First-principles data

| Formula | Space group | Case | Functional | Remark | Result |
|---|---|---|---|---|---|
| a Ge vacancy near the interface of Al2O3 on Ge(001) | - | 4.7 Å into the Ge from interface 1, the upper (001) face of Ge against Al2O3, at a site bonded to 4 Ge | HISS | one site in one model; one charge is only metastable; not converged with the cell's size; the same calculation in HSE06 missed its lab check | +1/0 CTL with respect to the VBM of Ge -0.09 eV |
| amorphous indium gallium zinc oxide with an atomic ratio of In:Ga:Zn = 2:3:1 | - | O atom (bonded to 1 In and 2 Ga; 2.68 Å from the defect) at an O vacancy holding two H (charge 0; as two H on metals; the missing O was bonded to 1 In and 2 Ga; nearest metals Ga at 2.0 Å, In at 2.1 Å, Ga at 2.5 Å, In at 3.0 Å and Ga at 3.4 Å) | DFT-r2SCAN | such values missed their lab check; a learned potential made the glass | NQCC C_Q for ¹⁷O 5.21 MHz; electric field gradient asymmetry parameter 0.19 |
| molybdenum monophosphide (MoP) | P-6m2 | suspended 2.05 nm diameter [0001]-oriented nanowire, 73 atoms per repeat, as Mo37P36 | RPBE on rescaled r2SCAN geometries | functionals differ widely on its moments; its moments gain little, and may vanish with more k-points | largest local magnetic moment on any atom 0.00 μB |
| wurtzite gallium mononitride | P63mc | antisite N on the Ga sublattice, charge -2, spin 1, about C1 symmetry, nucleus: Ga with 4 N at 1.91 to 1.93 Å, 2.69 Å from the atom with the most spin | PBEsol on HSE06 geometries | the state is in doubt; the ground state is unsure; the isotropic part lacks core polarization | A_iso(⁶⁹Ga) 168 MHz; Ga-69 dipolar hyperfine constant A_dip (A∥ = A_iso + 2A_dip) 12.2 MHz |
| α-quartz silicon(IV) oxide | - | complex formed by Li in an interstitial position and a Ga-on-Si substitution, charge -1, spin 1/2, about C1 symmetry, nucleus: Si with 4 O at 1.58 to 1.64 Å, 3.39 Å from the atom with the most spin | DFT-HSE06 | this charge is never the stable one | site spin magnetisation (Voronoi-cell integration) 0.003 electrons; site-projected net spin of s character (PAW sphere) 0.002 electrons; p-projected spin magnetization within the atom's PAW sphere 0.001 electrons |
| interstitial H near the interface of Al2SiO5 on GaN(0001) | - | 1.8 Å into the GaN from interface 1, the Ga face, (0001), of GaN against Al2SiO5, bonded to 1 N at charge +1, bonded to 1 Ga at charge -1 | TASK | one site in one model; a metastable level in HSE06; the H stays a proton, with its electrons on the stack's own atoms; the same calculation in HSE06 missed its lab check | Et − Ev (+1/0), GaN 2.78 eV |
| gallium zinc oxide (amorphous, 1 Ga per 2 Zn) | - | O atom (bonded to 2 Ga and 1 Zn; 3.96 Å from the defect) at interstitial H (charge -1; as a hydroxyl; nearest metals Ga at 2.4 Å, Ga at 2.5 Å, Zn at 2.8 Å, Ga at 2.8 Å and Zn at 3.3 Å) | LAK on r2SCAN geometries | such values missed their lab check; a learned potential made the glass; it may ionize in a larger cell; metals trap two of the electrons, and in HSE06 such forms are almost never as stable as charge +1; includes a lasting rearrangement of the glass | NQCC C_Q for ¹⁷O 4.80 MHz |
| indium gallium oxide (amorphous, 1 In per 5 Ga) | - | Ga atom (bonded to 5 O at 1.88 to 2.14 Å), defect-free, quenched sample 8 | r2SCAN with semicore states | such values missed their lab check; a learned potential made the glass | ⁷¹Ga quadrupolar coupling constant C_Q -16.7 MHz |
| amorphous In-Ga-Zn oxide (In:Ga:Zn = 1:2:1) | - | 18 Zn atoms, defect-free, quenched sample 5 | LAK on r2SCAN geometries | such values missed their lab check; a learned potential made the glass | average magnitude of the ⁶⁷Zn quadrupole coupling constant C_Q over all Zn atoms 18.2 MHz; ⁶⁷Zn QCC C_Q (mean magnitude over the 13 atoms with oxygen coordination number 4) 19.2 MHz; ⁶⁷Zn QCC C_Q (mean magnitude over the 5 atoms with oxygen coordination number 5) 15.8 MHz |
| zb-ZnS(110), bare | - | etch step (*Cl)(*SH)2ZnCl → the surface without it + ZnCl2(g) (ZnCl2 leaving; once the site has reacted with 2 HCl), 1.22 nm² cell | r2SCAN+rVV10 | - | ΔZPE for the step to the separated products -0.03 eV |
| wurtzite aluminium nitride | P63mc | Mo-on-Al substitution, charge -1, 4 unpaired electrons, no free-carrier scattering, 1e20 defects/cm³, averaged over directions | PBEsol (partly with r2SCAN force constants) + T-matrix and Boltzmann transport | the same calculation in r2SCAN missed its lab check on dopants that give free carriers; the defect's scattering is probably a little low; leaves out scattering by the defect's spin or reorientation; rough, as an atom is too loosely held to be harmonic; rough, as its distortion may be an artifact of one k-point | lattice thermal conductivity at room temperature with defect scattering from force-constant changes only 113 W/(m K) |
| Ru | P63/mmc | free-standing 1.17 nm thick (10-10) film, 10 atomic layers, both faces Ru-terminated and cut 0.78 Å above the next layer, with 8.7 F atoms/nm² adsorbed in an ordered layer on the top face, 300 K, current along [1-210] | DFT-r2SCAN | not checked against measurements; magnetic here, unlike the bulk, perhaps spuriously; functionals differ widely on its moments | ballistic conductance normalised to width 18.7 G₀/nm; specific ballistic conductance Gb/A 1.24 ×10¹⁵ S/m²; specific ballistic conductance (G/A) divided by its bulk value 0.848; conductivity ratio σ/σ_bulk assuming equal, constant relaxation times 0.641; G↑/(G↑ + G↓) in the ballistic limit (↑ = majority spin) 46 %; ballistic conductance relative to the clean film along the same crystal direction 0.899 |
| amorphous indium gallium zinc oxide with an atomic ratio of In:Ga:Zn = 1:4:1 | - | O atom (bonded to 2 Ga and 2 Zn at 1.93 to 2.15 Å), defect-free, quenched sample 5 | r2SCAN with semicore states | such values missed their lab check; a learned potential made the glass | NQCC C_Q for ¹⁷O -2.02 MHz |
| zinc-blende cadmium(II) telluride | F-43m | Si-on-Cd substitution | DD-RSH-CAM | spin-orbit coupling matters here, and is left out; a charge may not be stable | (+2/+1) level relative to the valence band maximum 1.19 eV; (+2/+1) level's depth below the conduction band minimum 0.78 eV; (+1/0) level relative to the valence band maximum 1.33 eV; donor ionization energy (+1/0) 0.64 eV |
| hafnium zirconate (HfZrO4) | Pc | complex formed by a La-on-Hf substitution and an Al-on-Zr substitution, polar orthorhombic phase, Hf and Zr in alternate (001) planes, charge -2 | DFT-r2SCAN | such values missed their lab check, which had only other elements | initial-state shift in Zr 3d core-electron binding energy (ΔCEBE) from its perfect-crystal value, for a single atom 4.4 Å from the defect center -0.49 eV |
| SiH3SiH2 adsorbed on the (111) surface of rhodium precovered with 1.3 hfac per nm² | - | 1.57 nm² cell, hfac: hexafluoroacetylacetonate | optB88-vdW//rev-vdW-DF2 | the same calculation in rev-vdW-DF2 missed its lab check on clean surfaces | formation energy referenced to gas-phase SiH4 and H2 -2.49 eV |
| bare anatase TiO2(101) | - | ordered monolayer of the carboxylic acid C13H23F3O2 (R-COOH → RCOO* + H*, R = 12,12,12-trifluorododecyl, H* on a surface anion) | BEEF-vdW on rev-vdW-DF2 geometries | not checked against measurements; a small difference, which magnifies errors | grafting energy per additional molecule between grafting densities of 2.58 and 3.45 nm⁻² (negative = favourable) -2.0 eV |
| bare Pd(111) | - | ordered monolayer of the thiol C8H18S (R-SH → RS* + ½ H2, R = octyl), 5.09 molecules per nm², 1 per cell | rev-vdW-DF2 | this kind of calculation missed its lab check; r2SCAN+rVV10's magnetism here may be an artefact; such tilts were far too large | cant angle of the chains from the surface normal 30 ° |
| polar orthorhombic ZrO2 (space group 29) with cation-site Ba at 6.25% and compensating O vacancies on 3.12% of the O sublattice | - | (001) film at +2% biaxial strain, one quasi-random Zr30Ba2O62 cell, uniform polarization reversal with oxygen crossing the cation planes, through Pbcm | DFT-r2SCAN | the same calculation in r2SCAN+rVV10 missed its lab check; real films switch at far lower fields | forward intrinsic coercive field (maximum-slope estimate from the switching path) 15.3 MV/cm; homogeneous-switching coercive field from the path's steepest slope, backward 15.2 MV/cm |
| wurtzite ZnO | P63mc | interstitial Fe, charge +2, 4 unpaired electrons, no free-carrier scattering, 1e20 defects/cm³ | r2SCAN + T-matrix and Boltzmann transport | this method missed its lab check on dopants that give free carriers; the defect's scattering is probably a little low; leaves out scattering by the defect's spin or reorientation | mode-averaged phonon-defect scattering rate at 1.5 THz with only the interatomic force constants (IFCs) perturbed 11 ns⁻¹; mode-averaged phonon-defect scattering rate at 2 THz with only the interatomic force constants (IFCs) perturbed 62 ns⁻¹; mode-averaged phonon-defect scattering rate at 3 THz with only the interatomic force constants (IFCs) perturbed 93 ns⁻¹; mode-averaged phonon-defect scattering rate at 4 THz with only the interatomic force constants (IFCs) perturbed 99 ns⁻¹ |
| an extra Bi atom in amorphous Ni60Nb40 | - | relaxed from the largest voids, mean over sites | DFT-r2SCAN | not checked against measurements; a learned potential made the glass; some hops end in hardly any well | dissolution energy at the saddle point of the lowest-barrier hop, relative to bulk Bi 3.48 eV |
| RuH2(PF3) adsorbed on RuAl(110) exposing both Al and Ru atoms | - | - | optB88-vdW//rev-vdW-DF2 | the same calculation in rev-vdW-DF2 missed its lab check; a ligand is bound by another atom than usual; some starts fell apart, so it may be short-lived | formation energy relative to Ru(s), HF(g), PH3(g) and H2(g) -2.69 eV |
| S-doped cubic BN (F-43m) with 6.25% of the N sites substituted (5.3×10²¹ cm⁻³) | - | periodic array of neutral dopants, at the undoped r2SCAN lattice, no spin-orbit coupling | HSE06 on r2SCAN geometries | this method missed its lab check | calculated bandgap shift of the undoped host with the same number of added electrons and a uniform compensating background -0.188 eV; electron optical mass in the jellium-doped pure host at equal carrier density 0.452 mₑ; unscreened ħω_p (undoped host, same electron count, jellium background) 4.03 eV |
| N dangling bond (backed by three Si) near the interface of Si3N4 on Si(111) | - | 5.2 Å into the amorphous Si3N4 from interface 1, total charge 0, reaction: N-H + H′2 → N-H′ + HH′ | DFT-r2SCAN | one path at one site in one model; not checked against measurements | Ea (forward) 1.52 eV; activation energy for the reverse reaction, Ea,r 1.52 eV; energy of reaction (final minus initial state) 0.00 eV |
| amorphous In-Ga oxide (In:Ga = 3:1) | - | In atom (bonded to 6 O; 3.45 Å from the defect) at an O vacancy holding one H (charge -1; as H on metal; the missing O was bonded to 3 In and 1 Ga; nearest metals In at 1.9 Å, In at 2.0 Å, Ga at 2.1 Å, In at 2.7 Å and Ga at 3.7 Å) | DFT-r2SCAN | such values missed their lab check, which had only other elements; a learned potential made the glass; it may ionize in a larger cell; metals trap two of the electrons, and in HSE06 such forms are almost never as stable as charge +1; the sign means little, as η is near 1 | ¹¹⁵In NMR quadrupolar coupling parameter C_Q -87 MHz; electric field gradient asymmetry parameter 0.98 |
| cubic boron nitride | - | O in an interstitial position, neutral | HSE06 (partly with r2SCAN force constants) + T-matrix | not checked against measurements; from a small supercell, whose images affect the defect strongly | lowest resonance frequency in phonon scattering from the phase shifts, including broad resonances 8.1 THz |
| Cl-adsorbed Co(0001) (θ = 14.3 Cl/nm², initially adsorbate-free surface) | - | removal of one surface atom as CoCl3(g), 0.63 nm² cell | rev-vdW-DF2//r2SCAN+rVV10 | not checked against measurements; a rebuilt layer, which a real surface needn't reach; an upper bound | minimum removal energy over the sites sampled, any ligands coming from the surface 1.08 eV |
| SnO2 (tetragonal, P42/mnm) with 1.04% Se occupancy of the O site (5.7×10²⁰ cm⁻³) | - | periodic array of neutral dopants, at the undoped r2SCAN lattice, site symmetry m, no spin-orbit coupling | LAK on r2SCAN geometries | not checked against measurements; another form is close in energy, and other methods may prefer it | calculated mean energy of the second-lowest impurity band in the gap relative to the VBM 0.63 eV; calculated bottom of the second-lowest impurity band in the gap above the valence band edge 0.63 eV; calculated E_top of the second-lowest in-gap impurity band − E_VBM 0.65 eV; occupation of the second-lowest in-gap impurity band 100 %; second-lowest in-gap impurity-band weight on Se 46 %; Se-neighbor share of the second-lowest in-gap impurity band 5 % |
| Co(CH2CHCH2)(CO)3 + SiH(CH3)3 → CoH(CO)3 + Si(CH2CHCH2)(CH3)3 TS (ligand exchange, gas phase) | - | singlet path | ωB97X-D3(BJ) | - | abs(ν_imag) 200 cm^-1; internuclear distance R(Co–Si) of the additional bond between the two reactant fragments 2.48 Å; Co-Si Mayer bond order (extra bond between the reactants) 0.40; overall charge on the first reactant's atoms by Hirshfeld (stockholder) partitioning -0.02 e |
| interstitial carbon in the asymmetric Σ17 (1 -5 5)/(-7 -1 1) boundary with 61.9° misorientation in fluorite-structured CoSi2 | - | site ranked 97 of 107 from the most stable by a learned potential, 0.99 solute atoms per nm² | DFT-r2SCAN | not checked against measurements | segregation energy ΔE_seg from the energetically preferred site in bulk CoSi2 (negative = attractive) 1.48 eV |
| As_2O≡Ga• defect near the interface of Al2O3 on cation-ended In0.5Ga0.5As(001) | - | 0.5 Å into the In0.5Ga0.5As from interface 2, the lower cation-terminated (001) face of In0.5Ga0.5As against Al2O3, total charge 0, reaction: Ga• + H2S → Ga-SH + H | HSE06 + transition-state theory with a kT/h prefactor | one path at one site in one model; the dangling bond's spin starts on another atom; the released atom ends up bonded, not free; not checked against measurements | common logarithm of the forward rate coefficient in s⁻¹, with zero-point correction, at 125 °C 2.2; common logarithm of the forward rate coefficient in s⁻¹, with zero-point correction, at 400 °C 6.8 |
| osmium (Os) | P63/mmc | interstitial N (N_i) diffusion | RPBE on rescaled r2SCAN geometries | the same calculation in r2SCAN missed its lab check on diffusivities; reaching this path from the most stable site may cost more | migration barrier for 3D diffusion without ZPE correction 1.58 eV; activation energy for three-dimensional migration including r2SCAN zero-point energy 1.53 eV |